## amorphous InGaZnO4 of low density (4.75 g/cm³), In atom (bonded to 6 O at 2.15 to 2.27 Å), defect-free, quenched sample 1
r²SCAN with semicore states results
remark: such values missed their lab check, which had only other elements; a learned potential made the glass
¹¹⁵In NQCC (C_Q): 179 MHz